DFT results

CuIrGa₂ (Fm-3m) / DFT (PBEsol) (remark: without LO-TO splitting) / highest-frequency Γ mode without LO–TO splitting: 188 cm-1
GaAl₆BN₈ (P-4m2) / DFT (PBEsol) (remark: without LO-TO splitting) / highest-frequency Γ mode without LO–TO splitting: 818 cm-1